DFT results

Pb$_2$Rb$_2$S$_3$ (space group I2$_1$3) / DFT (PBE) / ΔH$_f$ -0.79 eV/atom
Pb3UO6 (space group P21/c) / r2SCAN+rVV10 / ΔH$_f$ -2.09 eV/atom
half-Heusler SnCoTi / DFT (PBE) / ΔH$_f$ -0.32 eV/atom
Be$_5$Na$_2$As$_4$ (space group Imm2) / DFT (PBE) / ΔH$_f$ -0.21 eV/atom
Co$_3$YC (space group Pm-3m) / r2SCAN meta-GGA / ΔH$_f$ -0.03 eV/atom
Mn$_2$PbSrO$_6$ (space group Imma) / r2SCAN+U / ΔH$_f$ -1.89 eV/atom
Pd$_4$Os$_3$Re$_5$ (space group P3m1), spin-unpolarized / r2SCAN meta-GGA / ΔH$_f$ -0.03 eV/atom
AlLi$_2$Ge (space group Fm-3m) / r2SCAN meta-GGA / ΔH$_f$ -0.16 eV/atom
Y$_5$Si$_3$Te$_{12}$ (space group P2/m) / r2SCAN+rVV10 / ΔH$_f$ -1.09 eV/atom
CaAlPO (space group P4/nmm) / r2SCAN meta-GGA / ΔH$_f$ -1.52 eV/atom
Cs2Cd5S6 (space group Pm) / r2SCAN meta-GGA / ΔH$_f$ -0.88 eV/atom
ZrLa$_2$CaO$_6$ (space group P2$_1$) / r2SCAN meta-GGA / ΔH$_f$ -3.59 eV/atom
CoOHCl (space group P6$_3$mc) / r2SCAN+rVV10 / ΔH$_f$ -1.10 eV/atom
AlOF (space group R3m) / r2SCAN+D4 / ΔH$_f$ -3.49 eV/atom
OsTiLaO$_6$ (space group P312) / r2SCAN meta-GGA / ΔH$_f$ -2.64 eV/atom
CuCsCl$_3$ (space group P6$_1$22) / r2SCAN+rVV10 / ΔH$_f$ -1.47 eV/atom